First-principles data

compound, space group, method, remark, energy of mixing from Ta3Ru and Ta3Os in the P4/mmm structure [meV/atom]
Ta6OsRu, "P4/mmm, no. 123", LDA, doubtful: it includes the strain energy of another functional's geometry, -2.398